Simulation summary

r²SCAN+rVV10 run on α-cristobalite SiO2(101) with 4.9 single silanols per nm², band of the O-H stretch of hydrogen-bonded OH bonded to Si (one mode per cell) at the reacting site after the step O-Ru(C5H5)* + H2O → O-Ru(OH)* + CpH (earlier: RuCp2 binds at O-H and loses Cp as CpH), 1.6 nm² cell (remark: such values missed their lab check in r2SCAN+rVV10; the product may have lower forms) finished: harmonic frequency ω = 3307 cm⁻¹, harmonic wavenumber ν̃ of the deuterated analogue (D instead of H) = 2417 cm⁻¹